First-principles data

r²SCAN+rVV10 shifted to the HSE06 gap predicts that RbLiPaSe3 in Cmcm has a n (E ∥ a, λ = 589 nm) of 2.36, a RI at 589 nm (along b) of 2.15 and a refractive index n in the crystallographic c direction at λ = 589 nm of 2.30.

r²SCAN+rVV10 shifted to the HSE06 gap gives Mg(HSeO3)2·4H2O in C2/c, No. 15 a RI at 589 nm (along b) of 1.58, a refractive index at 589 nm in a direction 22° from the a axis of 1.61 and a principal refractive index at 589 nm (axis inclined 15° to c) of 1.65.

r²SCAN+rVV10 shifted to the HSE06 gap predicts that K5PaSe5 in C2/m, No. 12 has a refractive index at 589 nm in a direction 4° from the a axis of 2.20, a RI at 589 nm (close to the ab-plane normal) of 2.23 and a RI at 589 nm (along b) of 2.34.

r²SCAN+rVV10 shifted to the HSE06 gap predicts that C18H12 in C2/c has a RI at 589 nm (close to the ab-plane normal) of 1.72, a RI at 589 nm (along b) of 2.07 and a refractive index at 589 nm in a direction 9° from the a axis of 2.60.

r²SCAN shifted to the HSE06 gap predicts that Ac2CsIO8 in P2/m, No. 10 has a refractive index at 589 nm in a direction 21° from the a axis of 1.87, a principal refractive index at 589 nm (axis inclined 37° to c) of 1.89 and a RI at 589 nm (along b) of 1.90.

r²SCAN+rVV10 shifted to the HSE06 gap predicts that F5Ir in C2/c, No. 15 has a refractive index at 589 nm in a direction 39° from the a axis of 1.80, a RI at 589 nm (along b) of 1.92 and a principal refractive index at 589 nm (axis inclined 17° to c) of 2.27.

r²SCAN shifted to the HSE06 gap gives Rb3Y2(BO3)3 in Pna21 a n (E ∥ a, λ = 589 nm) of 1.68, a RI at 589 nm (along b) of 1.70 and a refractive index n in the crystallographic c direction at λ = 589 nm of 1.67.

r²SCAN+rVV10 shifted to the HSE06 gap predicts that O4PPbTl in P21/m, No. 11 has a RI at 589 nm (along b) of 1.96, a refractive index at 589 nm in a direction 25° from the a axis of 1.97 and a principal refractive index at 589 nm (axis inclined 52° to c) of 1.99.

r²SCAN shifted to the HSE06 gap predicts that CdO2S2Sr2Zn in P3m1, No. 156 has an ordinary refractive index at 589 nm of 2.20 and a refractive index n in the crystallographic c direction at λ = 589 nm of 2.09.

r²SCAN shifted to the HSE06 gap predicts that Ac3O8PrRb4 in R-3m, No. 166 has an ordinary refractive index at 589 nm of 1.91 and a refractive index n in the crystallographic c direction at λ = 589 nm of 1.83.

r²SCAN shifted to the HSE06 gap predicts that HfO3Sr in Imma, No. 74 has a n (E ∥ a, λ = 589 nm) of 1.98, a RI at 589 nm (along b) of 1.98 and a refractive index n in the crystallographic c direction at λ = 589 nm of 2.00.

r²SCAN+rVV10 shifted to the HSE06 gap gives C15H16N2OS in P21 a RI at 589 nm (along b) of 1.79, a refractive index at 589 nm in a direction 19° from the a axis of 1.80 and a principal refractive index at 589 nm (axis inclined 19° to c) of 1.90.

r²SCAN shifted to the HSE06 gap gives Ba2O5Sb2 in P21/c, No. 14 a refractive index at 589 nm in a direction 26° from the a axis of 2.14, a RI at 589 nm (along b) of 2.19 and a principal refractive index at 589 nm (axis inclined 21° to c) of 2.32.

r²SCAN+rVV10 shifted to the HSE06 gap gives C12H12N4NiO4 in Fddd, No. 70 a n (E ∥ a, λ = 589 nm) of 1.67, a RI at 589 nm (along b) of 1.72 and a refractive index n in the crystallographic c direction at λ = 589 nm of 1.91.

r²SCAN+rVV10 shifted to the HSE06 gap predicts that C14H26NiO6 in P-1, No. 2 has a refractive index at 589 nm in a direction 52° from the a axis of 1.55, an index of refraction at 589 nm along a principal axis tilted 39° from b of 1.69 and a refractive index at 589 nm in a direction 39° from the a axis of 1.78.

r²SCAN+U shifted to the HSE06 gap gives O20VZr9 in P1, No. 1 a refractive index at 589 nm in a direction 34° from the a axis of 2.08, a principal refractive index at 589 nm (axis inclined 24° to c) of 2.15 and a refractive index at 589 nm in a direction 57° from the a axis of 2.20.

r²SCAN+rVV10 shifted to the HSE06 gap gives HgI2Pb2S2 in C2/m, No. 12 a refractive index n in the crystallographic c direction at λ = 589 nm of 2.83, a RI at 589 nm (along b) of 2.92 and a n(589 nm) for E ⊥ bc of 2.92.

r²SCAN shifted to the HSE06 gap gives Ba2Ge5Si3O18 in P-6 an ordinary refractive index at 589 nm of 1.70 and a refractive index n in the crystallographic c direction at λ = 589 nm of 1.69.

r²SCAN+U shifted to the HSE06 gap gives LiMn3O10Ti2 in P1, No. 1 an index of refraction at 589 nm along a principal axis tilted 16° from b of 2.27, a principal refractive index at 589 nm (axis inclined 4° to c) of 2.32 and a refractive index at 589 nm nearly normal to the bc plane of 2.51.

r²SCAN+rVV10 shifted to the HSE06 gap predicts that C16H20BrN in P21, No. 4 has a principal refractive index at 589 nm (axis inclined 20° to c) of 1.60, a RI at 589 nm (along b) of 1.79 and a refractive index at 589 nm in a direction 19° from the a axis of 1.92.

r²SCAN+rVV10 shifted to the HSE06 gap predicts that C3H8AgN5O2 in P21, No. 4 has a n (E ∥ a, λ = 589 nm) of 1.66, a RI at 589 nm (along b) of 1.87 and a refractive index n for 589 nm light polarised normal to (001) of 1.98.

r²SCAN shifted to the HSE06 gap gives FO3PRb2 in Pnma, No. 62 a n (E ∥ a, λ = 589 nm) of 1.51, a RI at 589 nm (along b) of 1.53 and a refractive index n in the crystallographic c direction at λ = 589 nm of 1.53.

r²SCAN shifted to the HSE06 gap gives AlPt2SbZr2 in I-42d, No. 122 an ordinary refractive index at 589 nm of 5.20 and a refractive index n in the crystallographic c direction at λ = 589 nm of 5.27.

r²SCAN+rVV10 shifted to the HSE06 gap predicts that RbMgAsO4·6H2O in Pmn21 has a n (E ∥ a, λ = 589 nm) of 1.53, a RI at 589 nm (along b) of 1.53 and a refractive index n in the crystallographic c direction at λ = 589 nm of 1.54.